DFT results

compound; symmetry; observed; method; result
silver thiogallate; Pna2_1, No. 33; "AgGaS2 (I-42d): size of the birefringence 0.053 (single crystal, negative uniaxial); AgGaS2 (chalcopyrite, I-42d): refractive index 2.32, electronic permittivity 5.7"; r2SCAN shifted to the HSE06 gap; "refractive index at long wavelengths 2.41; electronic permittivity 5.83; refractive index at 589 nm 2.57; birefringence at long wavelengths 0.039; birefringence at 589 nm 0.038; onset of direct absorption at 1 per μm 2.49 eV"
Ca3Zn6Ga5; Pmmn; -; r2SCAN; "mean Bader charge (Ca) 1.36 e; mean Bader charge (Zn) -0.26 e; mean Bader charge (Ga) -0.51 e"